Formula & Space group & Case & Functional & Remark & Result \\
\hline
aqueous cleavage of the Ge-Si bond of GeH2-Si on an edge of a ten-atom cage cut from silicon and capped with H, as on a (100) face, with Si elsewhere (a cluster model of SiGe) by F⁻ & - & 3 more waters included explicitly, 1 mol dm⁻³ etchant, proceeds directly with no adduct & ωB97M-V/SMD//B3LYP-D4 & this method missed its lab check; the change with temperature is unreliable; ωB97M-V's barriers for Ge and SiGe are far above those from measured etch rates & Gibbs energy of activation at 80 °C taken as the largest increase from the reactants or any preceding minimum 167.0 kJ/mol; decadic logarithm of the Eyring–Polanyi rate per bond in s⁻¹ at 80 °C with etchant at 1 mol dm⁻³ -11.8 \\
cyclo[CH(SiI3)CHCHCHCH](ad) → C5H5(ad) + SiI3(ad) step on the Si termination of hexagonal MoSi2(10-11) & - & - & rev-vdW-DF2 & - & Si-C bond length in the transition state (breaking bond) 2.71 Å; rigid-slab imaginary frequency at the first-order saddle point, given as a positive number 62 cm-1; net atomic Bader charges summed over the adsorbate in the transition state -1.12 e; ZPE difference between transition state and initial state -0.05 eV \\
GaAs & - & B_{Ga}-v_{As} associate, total magnetization (μB): 1 for q = 0, 0 for q = -1, metastable minimum for q = 0 & r²SCAN & the same atoms are lower as another defect; a lower electronic state was found; the pair isn't bound at some charges; one vibration describes it poorly; such barriers missed their lab check, and real ones can be far lower & classical barrier to electron trapping by the defect in charge state 0, from configuration-coordinate curves 0.04 eV; activation barrier for capture of an electron at charge 0, Marcus model 0.01 eV; hole capture barrier from Marcus theory (initial charge state -1) 0.06 eV \\
extra Sr atom in OSG (SiCOH) with a CH3:Si ratio of 1:3 & - & q = +2, midgap Fermi level, mean over the most stable site in each supercell & PBEsol on r2SCAN geometries & not checked against measurements; the glass is a bond-switching model & heat of solution relative to bulk Sr -1.49 eV; solution energy referenced to the isolated Sr atom -3.30 eV \\
amorphous indium gallium zinc oxide with an atomic ratio of In:Ga:Zn = 2:3:1 & - & Ga atom (neighbours O at 1.81, 1.83, 1.83 and 1.84 Å; nearest metal In at 2.94 Å; 3.94 Å from the defect) at an O vacancy (charge +2; the missing O was bonded to 1 In and 2 Ga; nearest metals Ga at 2.2 Å, In at 2.2 Å, Ga at 2.8 Å, Zn at 3.0 Å and In at 3.1 Å) & LAK on r2SCAN geometries & such values missed their lab check; a learned potential made the glass & ⁷¹Ga quadrupolar coupling constant C_Q -15.2 MHz; quadrupole asymmetry parameter η 0.52 \\
AlN & - & C_{N}-Sc_{Al} associate, charge 0, spin 1/2, about C3v symmetry, nucleus: Sc with 3 N at 2.04 to 2.05 Å and 1 C at 2.12 Å, part of the defect, 2.12 Å from the atom with the most spin & HSE06 & transition-metal guests' couplings missed their lab check & ⁴⁵Sc hyperfine tensor eigenvalue closest to zero 266 MHz; middle-magnitude principal ⁴⁵Sc HFCC 266 MHz; largest-magnitude principal value of the ⁴⁵Sc hyperfine tensor 363 MHz; core-polarization contribution to the ⁴⁵Sc isotropic hyperfine coupling constant -15.6 MHz \\
initially bare tetragonal SrTiO3(001), SrO-ended, after adsorbing 5.0 HF per nm² & - & 1.21 nm² cell & HSE06//r2SCAN+rVV10 & a rebuilt layer, which a real surface needn't reach & E_VBM − E_vac for the upper half of the slab -7.18 eV; conduction band minimum of the slab's upper half relative to vacuum -3.58 eV \\
α-Al2O3 & - & Y_{Al}-v_{O} associate, charge +2, atom: Al with 5 O at 1.76 to 1.93 Å, 2.2 Å from the defect & HSE06 ΔSCF on r2SCAN geometries & such values missed their lab check, which had only other elements & ΔEB(Al 2p) relative to the perfect crystal 0.90 eV \\
Si & - & Bi_{Si}-Pt_{Si} associate, total spin moment of 0 μB in the +1 charge state and 1 μB in the 0 charge state & HSE06 & the spin is unsure; the carrier changes its orbital on the way; from an extrapolated curve; such barriers missed their lab check, and real ones can be far lower & classical barrier to electron trapping by the defect in charge state +1, from configuration-coordinate curves 0.42 eV; hole capture barrier Eb (classical, CCD, initial charge state q = 0) 0.03 eV \\
the gas-phase abstraction V(N(CH3)2)4 + H → V(CH3NCH2)(N(CH3)2)3 + H2 & - & - & transition-state theory with Eckart tunneling on ωB97M-V//ωB97X-D3(BJ) & not checked against measurements & log10 k_HPL at 100 °C (k in cm³/molecule/s) -11.7; log10 k_HPL at 200 °C (k in cm³/molecule/s) -11.4; log10 k_HPL at 300 °C (k in cm³/molecule/s) -11.1; log10 k_HPL at 400 °C (k in cm³/molecule/s) -10.9 \\
post-abstraction complex for RuF5 + CH3 → RuF4 + CH3F (gas phase) & - & quintet & PW6B95-D3(BJ)//ωB97X-D3(BJ) & not checked against measurements & enthalpy change from the free reactants at 298 K -265.5 kJ/mol \\
wurtzite AlN with Ca on 16.7% of the cation sites and Hf on 16.7% of the cation sites & - & (0001) film at +2% biaxial strain, one quasi-random Al32Ca8Hf8N48 cell, lowest unconstrained path found for polarization reversal in 48 formula units & LDA & not checked against measurements & ferroelectric switching barrier 37.9 meV per formula unit \\
amorphous SiO2 layer between (0001)-oriented ruthenium electrodes with an additional 1.1 oxygen atoms per square nanometre & - & O atom (bonded to 1 Si at 1.60 Å and 1 Ti at 1.85 Å with an angle of 140°; bonded to the added Ti; 3.4 Å into the amorphous SiO2 from the electrode's outer plane) at Ti on Si's site (2.6 Å into the amorphous SiO2 from the electrode's outer plane) in a stack & PBEsol ΔSCF on r2SCAN geometries & atoms' shifts narrowly missed their lab check; one small model of the interface; the shift's zero is unsure by a few tenths of an eV & O 1s CLS vs. the mean BE 3–5.5 Å from the metal in defect-free a-SiO2 -1.39 eV; O 1s core-level shift in the initial-state approximation, referenced to the average over sites 3–5.5 Å from the metal in defect-free a-SiO2 -0.58 eV; final-state contribution to the O 1s core-level shift relative to the average line 3 to 5.5 Å from the metal in defect-free amorphous SiO2 -0.81 eV \\
WC & P-6m2 & randomly placed Ta atoms on W sites, 2.9 per 100 lattice sites, or 6% of the W sites & PBEsol & - & Fermi-level DOS per atom 0.20 states/(eV atom) \\
solid Ru(C8H10)(acac)2 (C8H10 has SMILES C1=CC2C=CC1CC2) & - & P21 molecular crystal, primitive cell of 8 formula units & rev-vdW-DF2 & - & mean Ru-O bond length 2.074 Å; mean Ru-C bond length 2.185 Å; shortest intermolecular O···H distance 2.28 Å; shortest H···H contact between neighboring molecules 2.05 Å; shortest intermolecular C···H distance 2.63 Å \\
bare MgO(100) & - & intact adsorbed AlEt3, coverage 0.71 per nm² & r2SCAN on r2SCAN+rVV10 geometries & - & ΔVL on adsorption with respect to the adsorbate-free substrate 0.55 eV \\
Al3Ti & No. 139 & vacancy-assisted Y migration, Al sublattice, paired with V_Al, rich limits at the elemental references or the onset of spontaneous vacancy formation, other compounds not considered & PBEsol on r2SCAN geometries & the same calculation in r2SCAN missed its lab check; diffusion in real samples may be far faster & diffusion activation energy at the equilibrium vacancy concentration under Ti-rich conditions 2.97 eV; diffusion activation energy at the equilibrium vacancy concentration under Al-rich conditions 3.51 eV \\
cubic Y2O3 & - & Al_{Y}-Ca_{Y} associate, charge 0, spin 1/2, on the Y site with 6 O at a mean 2.28 Å and the Y site with 6 O at a mean 2.28 Å, about C1 symmetry, nucleus: O with 1 Al at 1.88 Å and 3 Y at 2.40 to 2.59 Å, 2.72 Å from the atom with the most spin & HSE06 & a lower, rearranged state exists & integrated p spin density inside the atomic PAW sphere 0.086 electrons \\
N vacancy near the interface of Si3N4 on the polar faces of Al0.25Ga0.75N & - & 3.9 Å into the Al0.25Ga0.75N from interface 1, the metal face, (0001), of Al0.25Ga0.75N against Si3N4, at a site bonded to 4 Ga, Fermi level at the VBM of Al0.25Ga0.75N, against N2 molecules & HSE06 & one site in one model; not checked against measurements & formation energy (q = +3) -0.46 eV; formation energy (q = +2) 0.23 eV; formation energy (q = +1) 0.81 eV; formation energy (q = 0) 3.83 eV; formation energy (q = -1) 7.11 eV \\
pristine InAs(110) & - & Mo atom (in ClMoO2; bonded to 2 O and Cl, and to As of the surface) of the adsorbed product of the step MoO2Cl2 → MoO2Cl* + Cl*, at a coverage of 0.64/nm² & r2SCAN ΔSCF on r2SCAN+rVV10 geometries & not checked against measurements; the product may have lower forms; less sure, as electrons probably drifted into a level that the hole pulls down; less sure for a transition metal in a compound & binding-energy shift ΔEB of the Mo 3d5/2 level from that of Mo bound to 2 O and 2 Cl in gaseous MoO2Cl2 -3.99 eV; ΔBE_final(Mo 3d5/2) (screening term, vs Mo bonded to 2 O and 2 Cl in gas-phase MoO2Cl2) -3.46 eV \\
CdTe & - & v_{Te}-v_{Te} associate, charge +2, atom: Te with 4 Cd at 2.78 to 2.92 Å, 4.6 Å from the defect & r²SCAN & - & ground-state Bader charge of Te -0.59 e; change in Te Bader charge relative to the perfect crystal 0.01 e \\
clean monoclinic HfO2(-111) surface & - & band of the umbrella of CH3 bonded to Si (3 modes per cell) at the reacting site after the step SiMe3Cl → SiMe3* + Cl*, cell area 1.3 nm² & r2SCAN+rVV10 & such values missed their lab check in r2SCAN+rVV10; the product may have lower forms & intensity-weighted centroid of the harmonic frequencies 1262 cm-1; harmonic frequency of the deuterated isotopologue (D replacing H) 1004 cm-1 \\
the reaction Mo(acac)3* → Mo(acac)2* + acac* on Mo(110) precovered with 1.1 acac per nm² & - & 1.75 nm² cell, acac: acetylacetonate & harmonic transition-state theory on r2SCAN+rVV10//rev-vdW-DF2 & the same calculation in rev-vdW-DF2 missed its lab check on clean surfaces' barriers; the layer rearranges into a higher form than its reference, and a lower one may exist; the barrier may be far too high, as the path may not begin at the reactant's lowest pose; close to its periodic image, so may depend on the cell's size; the search may have missed a lower arrangement of the layer; no saddle, and the path may rise further; may be too fast, as any rise to the separated fragments isn't counted & log10 k_fwd (s⁻¹) at 200 °C 7.3; log10 k_fwd (s⁻¹) at 300 °C 8.3; log10 k_fwd (s⁻¹) at 400 °C 9.1 \\
(101) surface of α-cristobalite SiO2 with 4.9 Q³ silanols/nm² & - & band of the O-H stretch of OH bonded to Si (mixed with the O-H stretch of OH bonded to B and Hf; 2 modes per cell) at the reacting site after the step B-O-H* + HfCl4 → B-O-HfCl3* + HCl (earlier: BCl3 binds at O-H and loses Cl as HCl, then H2O replaces the grafted group's Cl with OH, releasing HCl (twice)), cell area 1.6 nm² & PBEsol & not checked against measurements; the product may have lower forms; rough, from few k-points & absolute IR intensity A per cell (E ∥ surface, both directions summed) 480 km/mol \\